GaO (space group Pnnm, No. 58) was studied in r²SCAN+rVV10, where its shear modulus equals 41.1 GPa and its elastic modulus equals 90.8 GPa.
Within r²SCAN+U, SnV₂O₅ (space group C2/c, No. 15) is found to have a heat of formation of -2.28 eV/atom.
Within r²SCAN+U, Fe₂GaCrO₆ (space group Cm, No. 8) is found to have a net magnetization of 0.30 μB/atom.
Within r²SCAN+rVV10, SnP₂S₇ (space group Aea2, No. 41) is found to have a net magnetization of 0.00 μB/atom.